Si_As in Sc8CAs3S3 in R-3m (1 in 6) was studied in DFT (PBEsol), where its density of states within about 0.4 eV of the Fermi level equals 0.516 states/eV per atom.

Neutral N_i in Ni3VSe4 in P-43m (32-atom cell) was studied in r2SCAN+rVV10, where its density of states within about 0.4 eV of the Fermi level equals 0.721 states/eV per atom.